Simulation summary

Formula & Space group & Case & experiment & Functional & Remark & Result \\
\hline
Ni7Al3 & C2/m & (010) surface, 7.3 Å film & - & HSE06 & - & calculated energy gap 0.00 eV \\
ordered In₀.₂₅Al₀.₂₅Ga₀.₅P₀.₇₅As₀.₂₅ & Pm & - & - & HSE06 & - & VRH shear modulus G 46.30 GPa; VRH Young's modulus 116.3 GPa; alloy formation enthalpy from the Pm parent compounds InGa₃P₃As and InAl₃P₃As -1.071 meV atom⁻¹; ν_VRH 0.256; Vickers hardness (empirical model) 6.991 GPa; longitudinal wave speed c_L in a polycrystal 5.800 km/s \\
Mg₅Zn & P4/mmm & point defect Hᵢ[0], 54-atom cell & - & LDA & - & electronic DOS in a window of about ±0.4 eV centered on the Fermi energy 0.394 states/eV per atom \\
Zr₂NiZn₃ & - & (101̄0) slab, about 9 Å thick (on the ordered crystal's own axes), with Ag for the outermost Zn & - & HSE12 & - & electronic DOS in a window of about ±0.2 eV centered on the Fermi energy 0.421 states/eV per atom; spin polarization ratio near the Fermi energy 10.05 %; maximum atom-resolved spin moment 0.857 μB \\
ordered Cd₀.₇₅Hg₀.₂₅S₀.₅Se₀.₂₅Te₀.₂₅ & Amm2 & - & - & r2SCAN & - & average distance from Hg to its 4 nearest neighbors 2.662 Å \\
ScVO3 & Pnma & neutral F interstitial, 40-atom cell & - & HSE06 & - & calculated HOMO-LUMO energy gap ΔE_HL 0.722 eV; net spin magnetic moment per cell 15 μB; maximum atom-resolved spin moment 1.672 μB \\
cubic La2O3 & Ia-3 & neutral La vacancy (site 1 of 2), 40-atom cell & La2O3 (C-form, Ia-3): optical gap 5.6 eV (film, onset of strong absorption, UV absorption edge) & r2SCAN & - & calculated largest spacing between adjacent energy levels near the Fermi level 3.468 eV; calculated HOMO-LUMO energy gap ΔE_HL 0.000 eV \\
ordered Mg₀.₄Zn₀.₆S₀.₄Te₀.₆ & Cm & point defect V_{Te}[0] (site 2 of 3), 30-atom cell, from the pure elements & - & PET-OMat-S (machine-learned potential) & - & energy of formation 2.43 eV \\
Cu₂ZnSiS₃Te & Cm & - & - & PET-OMAD-S+D3(BJ) (machine-learned potential) & - & lowest q = 0 optical phonon frequency ν_opt (minus sign if imaginary) 60.06 1/cm \\
MgAc₂O₄ & I4/mmm & (100) face, 7.9 Å film & - & HSE06 & - & mean nearest-neighbor separation 2.209 Å; film thickness measured between the outermost atomic centers 6.488 Å; shortest nearest-neighbor distance 1.968 Å \\
WSTe & P6̄m2 & point defect Hᵢ[0], 24-atom cell & - & r2SCAN & doubtful: the moment doesn't fit the electron count, so bands are partly filled on this k-mesh & net spin magnetic moment per cell 0.625 μB; maximum atom-resolved spin moment 0.091 μB \\
La₂Ni₃PtGe₄ & C222 & point defect As_{Ge} (site 1 of 3), 1 in 12 & - & r2SCAN & - & electronic DOS in a window of about ±0.4 eV centered on the Fermi energy 0.581 states/eV per atom \\
ordered Cd₀.₅Hg₀.₅Te & Pnma & - & - & r2SCAN & - & atomic volume 41.4 Å³/atom \\
Ba₂Al & P6̄2m & (101̄0) face, 7.6 Å film & - & r2SCAN & - & calculated energy gap 0.00 eV \\
B2 VRu & - & point defect Sn_{V}, 1 in 16 & - & PBEsol & - & ΔE_sub 0.20 eV \\
YScCSe & R3m & (112̄0) face, 5.4 Å film & - & HISS & doubtful: it includes the strain energy of another functional's geometry & specific surface energy 1.50 J/m² \\